dicobalt hexacarbonyl tert-butylacetylene adsorbed on Si(100)-(2×1), with one H on each dimer atom (adsorbed as the whole molecule, 0.42 per square nanometre) was studied in RPBE-D3//r2SCAN+rVV10 (remark: not checked against measurements), where its adsorption energy (negative if bound) equals -0.56 eV.
ScCp3 adsorbed on hydroxylated α-Al2O3(0001), with 15.3 bridging OH per nm² (adsorbed as the whole molecule, 0.73 per square nanometre) was studied in r2SCAN+rVV10 (remark: not checked against measurements), where its adsorption energy (negative if bound) equals -0.86 eV.
Within r2SCAN+rVV10//rev-vdW-DF2, Ru(CH2CHCHCH2)(PhEt) adsorbed on Ru(0001) precovered with 3.8 NH per nm² (1.59 nm² cell, PhEt: ethylbenzene) (remark: the same calculation in rev-vdW-DF2 missed its lab check on clean surfaces) is found to have an adsorption energy (negative if bound) of -2.51 eV and a change in adsorption energy from the clean surface (positive if weaker) of 1.41 eV.
MeOH adsorbed on amorphous Si3N4 with 4.3 NH2 and 4.3 NH per nm² (adsorbed as the whole molecule, 0.86 per square nanometre) was studied in RPBE-D3//r2SCAN+rVV10 (remark: not checked against measurements; one small patch, and a learned potential made the glass; the surface is metastable, as it has a lower form), where its adsorption energy (negative if bound) equals -0.74 eV.
SiH$_3$N(CH$_3$)$_2$ surface species on a Mo$_5$Si$_3$(110) slab with silicon termination was studied in r2SCAN+rVV10//rev-vdW-DF2 (remark: the same calculation in rev-vdW-DF2 missed its lab check; some starts fell apart, so it may be short-lived), where its adsorption energy (negative if bound) equals -1.64 eV and its formation energy (against CH4(g), NH3(g), SiH4(g) and H2(g)) equals 0.21 eV.
C2H6 adsorbed on hydroxylated monoclinic HfO2(-111), with 2.3 terminal OH and 2.3 bridging OH per nm² (coverage 0.76 per nm², intact) was studied in ωB97M-V//r2SCAN+rVV10 (remark: not checked against measurements), where its adsorption energy (negative if bound) equals -0.41 eV.
Within ωB97M-V//r2SCAN+rVV10, Mo(NtBu)2(NMe2)2 adsorbed on hydroxylated anatase TiO2(001), with 4.7 terminal OH per nm² (coverage 0.39 per nm², intact) (remark: not checked against measurements; the real surface's reconstruction is left out) is found to have an adsorption energy (negative if bound) of -2.24 eV.
Within r2SCAN+rVV10, Hf(OMe)4 adsorbed on dried amorphous SiO2, with strained, exposed Si and 1.4 free OH per nm² (adsorbed as the whole molecule, 0.69 per square nanometre) (remark: this method missed its lab check; one small patch, and a learned potential made the glass; counts from the monomer, though the vapour can be largely dimers; the surface is metastable, as it has a lower form; at best metastable, as a reacted form is lower in r2SCAN+rVV10) is found to have an adsorption energy (negative if bound) of -3.05 eV.
SiMe2(NMe2)2 adsorbed on Mo(110), with half a layer of O in threefold hollows (2×1) (adsorbed as the whole molecule, 0.89 per square nanometre) was studied in r2SCAN+rVV10 (remark: not checked against measurements), where its adsorption energy (negative if bound) equals -1.19 eV.
2,2,6,6-tetramethyl-3,5-heptanedione (enol) adsorbed on TiN(111), with a full layer of O in the places of the next N (coverage 0.68 per nm², intact) was studied in rev-vdW-DF2 (remark: not checked against measurements; an idealized termination; a bond of the surface opens), where its adsorption energy (negative if bound) equals -1.17 eV.
HCHO adsorbed on Mo/Si-terminated tetragonal MoSi2(110) was studied in r2SCAN+rVV10//rev-vdW-DF2 (remark: the same calculation in rev-vdW-DF2 missed its lab check), where its adsorption energy (negative if bound) equals -2.19 eV and its formation energy (against CH4(g), H2O(g) and H2(g)) equals 0.42 eV.
N$_2$O on mono-H-terminated Ge(100)-(2×1), both dimer atoms carrying one H each (adsorbed as the whole molecule, 0.78 per square nanometre) was studied in rev-vdW-DF2//r2SCAN+rVV10 (remark: not checked against measurements), where its adsorption energy (negative if bound) equals -0.15 eV.
HNEtMe adsorbed on bare NiAl(110) (adsorbed as the whole molecule, 1.08 per square nanometre) was studied in rev-vdW-DF2 (remark: the same calculation in r2SCAN+rVV10 missed its lab check), where its adsorption energy (negative if bound) equals -1.11 eV.
atomic S adsorbed on bare NiSi(010), in the setting Pnma, whose b is the shortest axis (at an adsorbate coverage of 0.89 per square nanometre) was studied in rev-vdW-DF2 (remark: not checked against measurements; the thin slab distorts; the surface is metastable, as it has a lower form; a bond of the surface opens), where its adsorption energy (negative if bound) equals -5.17 eV.
Within ωB97M-V//r2SCAN+rVV10, OH/H/Si$_{0.5}$Ge$_{0.5}$(100)-(2×1) with 1 ML H, i.e. one H per surface dimer atom (adsorbed as the whole molecule, 0.82 per square nanometre) (remark: not checked against measurements; one random arrangement of the alloy; a bond of the surface opens) is found to have an adsorption energy (negative if bound) of -2.77 eV.
SiHCl3 adsorbed on fluorinated monoclinic ZrO2(-111), with 18.0 F per nm² (coverage 0.75 per nm², intact) was studied in ωB97M-V//r2SCAN+rVV10 (remark: not checked against measurements; the surface is metastable, as it has a lower form), where its adsorption energy (negative if bound) equals -0.51 eV.